{"formula": "orthorhombic Au3Zn13", "sg": "Amm2", "xc": "HSE06", "remark": "doubtful", "density of states within about 0.4 eV of the Fermi level [states/eV per atom]": 0.241}
{"formula": "Ta3Mo", "sg": "P4/nmm", "case": "(100) surface, 9.7 Å film", "xc": "PBEsol", "work function [eV]": 3.9}
{"formula": "triclinic Ca4Bi4O8IBr2Cl", "sg": "P1", "xc": "HSE06", "mean distance from Cl to its 22 nearest neighbours [Å]": 3.783}
{"formula": "Ti3TaNb2Ru6", "sg": "P-3m1", "case": "neutral Ru vacancy (next to 4 Nb and 4 Ti), 36-atom cell", "xc": "PBEsol", "density of states within about 0.4 eV of the Fermi level [states/eV per atom]": 0.879}
{"formula": "Ta3W2", "sg": "I4/mmm", "case": "neutral H interstitial, 25-atom cell", "xc": "r²SCAN", "largest shift of a host atom [Å]": 0.051}
{"formula": "CaNi4O8", "sg": "R-3m", "xc": "r²SCAN", "density of states within about 0.4 eV of the Fermi level [states/eV per atom]": 0.291, "spin polarisation near the Fermi level [%]": 13.22, "largest spin moment on one atom [μB]": 1.685}
{"formula": "tetragonal CaLaY2Ru", "sg": "P4/mmm", "case": "neutral missing Ca atom, 30-atom cell", "xc": "PBEsol", "density of states within about 0.4 eV of the Fermi level [states/eV per atom]": 1.043}
{"formula": "Co8LiZn3Ge4", "sg": "I4/mmm", "xc": "PBEsol", "bulk modulus [GPa]": 177}
{"formula": "1T-niobium(IV) selenide", "xc": "rVV10", "density of states within about 0.4 eV of the Fermi level [states/eV per atom]": 0.584}
{"formula": "tetragonal RuNi4Al5(110) surface", "sg": "P4/mmm", "case": "4.1 Å film", "xc": "HSE06", "work function [eV]": 4.8}
{"formula": "orthorhombic Rh6CuAl5(010) surface", "sg": "Cmmm", "case": "12.6 Å film", "xc": "r²SCAN", "density of states within about 0.2 eV of the Fermi level [states/eV per atom]": 0.414}
{"formula": "15R-carborundum", "case": "Mo substituting for Si (site 5 of 5), 20% Mo", "xc": "HSE06", "computed gap between filled and empty levels [eV]": 0.000}
{"formula": "rhombohedral PtAg(0001) surface", "sg": "R-3m", "case": "9.4 Å film", "xc": "HSE06", "density of states within about 0.2 eV of the Fermi level [states/eV per atom]": 0.425}
{"formula": "orthorhombic Lu2Pt(010) surface", "sg": "Pnma", "case": "6.9 Å film", "xc": "r²SCAN+SOC", "density of states within about 0.4 eV of the Fermi level [states/eV per atom]": 0.963}
{"formula": "Ba2GaAsP", "sg": "Pmmn", "case": "(100) surface, 8.6 Å film", "xc": "PBEsol", "ionization potential [eV]": 3.7}
{"formula": "monoclinic ZnCdHg4Se2Te4", "sg": "C2", "xc": "HSE06", "density [g/cm³]": 7.210, "mean distance to the nearest neighbour [Å]": 2.592, "lattice constant a [Å]": 21.11, "lattice constant b [Å]": 4.965, "lattice constant c [Å]": 7.495, "β of the conventional cell [°]": 104.9}
{"formula": "ZrSnTe4", "sg": "P2/m", "case": "sheet, 2 layers", "xc": "r²SCAN+D3(BJ)-ATM", "work function [eV]": 5.4}
{"formula": "monoclinic TiMo2Si3Ge3", "sg": "C2", "xc": "PET-OMat-S (machine-learned potential)", "transverse speed of sound in a polycrystal [km/s]": 4.115, "elastic Debye temperature [K]": 554.2}
{"formula": "tetragonal ZrSnSe2S2", "sg": "P-4", "case": "neutral missing Sn atom (next to 4 Se), 24-atom cell, from the pure elements", "xc": "LDA", "remark": "doubtful: it includes the strain energy of another functional's geometry", "formation energy [eV]": 2.0}
{"formula": "monoclinic Ge4STe3", "sg": "Cm", "case": "Sb substituting for Te (site 1 of 4), 1 in 12", "xc": "PBEsol", "computed gap between filled and empty levels [eV]": 0.000}
{"formula": "monoclinic Pd4Ag2Au", "sg": "C2", "xc": "EAM (force field)", "transverse speed of sound in a polycrystal [km/s]": 1.767, "elastic Debye temperature [K]": 238.1}
{"formula": "rhombohedral Cs4SSe", "sg": "R-3m", "xc": "r²SCAN+D3(BJ)", "computed band gap [eV]": 2.2}
{"formula": "cubic Sc2IrCo", "sg": "Fm-3m", "xc": "PBEsol+DMFT", "largest lasting moment of a d shell in the paramagnet [μB]": 0.384, "largest instantaneous moment of a d shell [μB]": 1.461, "mass enhancement of the quasiparticles": 1.677}
{"formula": "tetragonal Ba2FeNbO6 (barium ferroniobate)", "sg": "P4/mmm", "case": "neutral antisite Fe on the Nb sublattice, 40-atom cell, from the pure elements", "xc": "HSE06", "remark": "not the ground state; doubtful: it includes the strain energy of another functional's geometry", "formation energy [eV]": 6.5}
{"formula": "Rb2In2As2O", "sg": "C2/m", "xc": "rSCAN", "remark": "doubtful: it includes the strain energy of another functional's geometry", "formation energy [eV/atom]": -0.9}
{"formula": "monoclinic Cu2AlGaSeTe3", "sg": "Cm", "xc": "HSE06", "computed band gap [eV]": 0.7}
{"formula": "hexagonal Hf2Mn3Ge", "sg": "P6_3/mmc", "xc": "r²SCAN", "density of states within about 0.4 eV of the Fermi level [states/eV per atom]": 0.759, "spin polarisation near the Fermi level [%]": -37.15, "largest spin moment on one atom [μB]": 3.150}
{"formula": "Ba5B4O10F2", "sg": "C2/c", "case": "Be substituting for B (site 2 of 2), 1 in 8", "xc": "HSE06", "computed widest gap near the Fermi level [eV]": 3.369, "computed gap between filled and empty levels [eV]": 2.916, "net spin moment of the cell [μB]": 1, "largest spin moment on one atom [μB]": 0.439}
{"formula": "orthorhombic Ti5Nb(010) surface", "sg": "Amm2", "case": "9.8 Å film", "xc": "r²SCAN", "mean distance to the nearest neighbour [Å]": 2.702, "distance between the film's outermost nuclei [Å]": 8.078, "shortest distance between two atoms [Å]": 2.555}
{"formula": "Ni3Sn2Sb", "sg": "Cmcm", "case": "(110) surface, 17.7 Å film", "xc": "LDA", "work function [eV]": 4.7}
{"formula": "orthorhombic BaCaRu2O6", "sg": "Pmn2_1", "xc": "MS-PBEl", "computed band gap [eV]": 0.0}
{"formula": "orthorhombic Ca5Ge3O", "sg": "Fmmm", "xc": "r²SCAN+rVV10", "density of states within about 0.4 eV of the Fermi level [states/eV per atom]": 0.522}